Simulation summary

Crystal & Symmetry & Functional & Magnetic moment per atom [Bohr magnetons per atom] \\
\hline
Zr3SnO8 & P-43m & PBEsol & 0.00 \\
BaCe(PO$_{4}$)$_{2}$ & C2/m & r²SCAN+rVV10 & 0.00 \\